DFT results

gaseous ZrF(OH)2, name: fluorodihydroxozirconium by ωB97M-V//ωB97X-D3(BJ) → Zr 4d character of the vertically ionized orbital 62 %, Zr 5s character of the vertically ionized orbital 34 %, RMS radius of the orbital vacated by vertical ionization 1.6 angstrom